{"formula": "polar o-phase (Pca21) Hf0.5Zr0.5O2 (010) film with 6 layers of metal ions and vacuum on both sides", "case": "polar axis: c, ordering: alternate Hf and Zr planes, adsorbate loading per face: 4 H2O per 27 Å²", "xc": "r²SCAN+rVV10", "remark": "not checked against measurements", "percent change in the distance between cation planes 1 and 2 with respect to the bulk (counting inward from each surface and averaging the two) [%]": -1.6, "percent change in the distance between cation planes 3 and 4 with respect to the bulk (counting inward from each surface and averaging the two) [%]": -0.3}
{"formula": "slab model of the orthorhombic Pbcn HfO2 (111) surface (free-standing, 5 cation layers)", "case": "indices based on a 4.9 × 5.7 × 5.2 Å unit cell, -1.5% in-plane biaxial strain, no adsorbates", "xc": "r²SCAN+rVV10", "remark": "this method missed its lab check; it may have no barrier to the lower form; only metastable", "bulk-referenced out-of-plane strain between cation planes 1 and 2 (labeled from the higher-vacuum-level side) [%]": 4.4, "bulk-referenced out-of-plane strain between cation planes 2 and 3 (labeled from the higher-vacuum-level side) [%]": -1.2, "bulk-referenced out-of-plane strain between cation planes 3 and 4 (labeled from the higher-vacuum-level side) [%]": -3.8, "bulk-referenced out-of-plane strain between cation planes 4 and 5 (labeled from the higher-vacuum-level side) [%]": -6.9}